First-principles data

r2SCAN run on HfCoBe in Pnma finished: bulk modulus = 161 GPa